DFT results

r²SCAN+rVV10 gives ordered ZnSn0.5Si0.5As2 in I-42m a calculated smallest direct band-gap energy Eg,dir of 0.41 eV.

GGA-PBEsol gives the barium rhodium germanide BaRh2Ge2 in I4/mmm a ρ of 7.93 g/cm^3, an E_hull (compound itself excluded from the hull) of -71 meV per atom and a DOS at EF of 0.26 per eV per atom.

r²SCAN+rVV10 predicts that RaGe2Te3Se2 in Fd-3m has a magnetic moment per atom of 0.00 μB per atom.

Boltzmann equation in r²SCAN gives Ca2Mg(CO3)3 in P-3c1 a wave-like tunneling fraction of the lattice thermal conductivity at 300 K from the Boltzmann transport equation with r2SCAN of 21.00 %, a highest-to-lowest directional ratio of lattice thermal conductivity κl at 300 K obtained by solving the BTE with r2SCAN force constants of 1.07, a minimum over directions of the lattice thermal conductivity κl at 300 K from r2SCAN Boltzmann transport of 3.07 W/(m K), an average frequency-normalised phonon linewidth at 300 K (Boltzmann transport, r2SCAN) of 3.00 % and a r2SCAN direction-averaged lattice thermal conductivity κL at 300 K of 3.22 W/(m K).

r²SCAN+U predicts that Th2S3-type titanium(III) oxide in Pnma has a largest local moment of 0.58 Bohr magnetons, a saturation magnetisation μ_0M_s of 0.00 T and an energy of the lowest non-ferromagnetic order relative to the ferromagnetic state of -67 meV per magnetic atom.

r²SCAN+U gives clinopyroxene cobalt metagermanate a MFP above which phonons contribute half of κL at 300 K from the Boltzmann transport equation with r²SCAN+U of 65.6 nm and a four-phonon contribution to the total scattering rate of heat-carrying phonons at 300 K (BTE, r2SCAN+U) of 4.8 %.

r²SCAN+rVV10 gives 4H-tin diselenide an elastic shear modulus of 20 GPa and a Young's modulus E of 50 GPa.

phonons at Γ and the response to a field (r²SCAN) predicts that CdSb2O4 in P42/mbc (temperature: 900, bands: hse06, carriers: holes, doping: 19) has a static dielectric constant used in AMSET of 9.8 and an effective polar optical phonon energy ħω_po of 34 meV.

DD-r²SCANH with spin-orbit coupling predicts that PbSi2O6 in P42/mnm has a DD-r²SCANH Eg(min. direct) − Eg(fundamental) of 0.00 eV.

Boltzmann equation in PET-MAD, on a structure that the potential relaxed and DFT didn't gives BeZn8As6 in P21 (temperature: 300) a MLIP-BTE fraction of phonon thermal conductivity arising from intermode tunneling at 300 K of 25.18 %, a fraction of the scattering of heat-carrying phonons arising from four-phonon (4ph) processes at 300 K in a Boltzmann transport calculation with a machine learning interatomic potential (MLIP) of 9.9 %, a Λ at κ_cum/κL = 0.5 (MLP-based phonon BTE, 300 K) of 28.4 nm, a κph(300 K) along a from Boltzmann transport with a machine-learned force field of 1.26 W/(m K), a κL along b at 300 K (BTE, MLIP) of 1.44 W/(m K) and a κL along c at 300 K (MLIP-BTE) of 1.30 W/(m K).

HSE06 predicts that TiPo2O6 in Aea2 has an ε_inf of 5.69, a lowest Γ-point optical vibrational wavenumber of 60 cm⁻¹ and a highest zone-centre vibrational frequency including the LO shift of 783 cm⁻¹.

r²SCAN predicts that InGeTaO6 in P42nm has a bulk modulus B0 of 226 GPa.

r²SCAN gives the magnesium zinc nitride Mg19Zn8N18 in R3m a volume per atom of 12.2 Å3/atom.

r²SCAN with the coupling to phonons gives the lithium barium carbide LiBaC12 in P6/mmm (spin-orbit: if heavy) a γ (r2SCAN, with SOC correction if any) of 9.10 mJ/(mol K²).

r²SCAN gives the (331) surface of MgAgAs in F-43m (remark: perhaps lowered by a distortion) a specific surface energy of 0.74 J m-2.

HSE06 predicts that PtGeTe in Pca21 has a calculated smallest direct band-gap energy Eg,dir of 0.81 eV.